Simulation summary

* PdRbF4 [C2/c, #15]: DFT-r2SCAN calculated least direct gap 1.05 eV